First-principles data

According to MACE-MPA-0 (machine-learned potential), MnRh5 (Cmmm) has a cell volume per atom of 14.1 Å^3/atom.
At the TM level, TiNi<sub>5</sub> (Cmmm) (remark: doubtful: it includes the strain energy of another functional's geometry) shows a formation energy per atom of -0.28 eV per atom.